First-principles data

r2SCAN+rVV10 gives the reaction GeCl4(g) + H* → GeCl3* + HCl(g) (exchange with a surface group; the two bonds swap partners) at a surface Si atom on (111) face of silicon capped with hydrogen atoms (1.15 nm² simulation cell) a transition-state interatomic distance of the Ge–Si bond made in the reaction of 3.06 Å, a transition-state interatomic distance of the Cl–H bond made in the reaction of 1.85 Å, a d(Ge–Cl) at the TS (bond cleaved) of 2.80 Å, a d(Si–H) at the TS (bond cleaved) of 1.81 Å and a lower bound on the magnitude of the imaginary frequency at the transition state of 830 1/cm.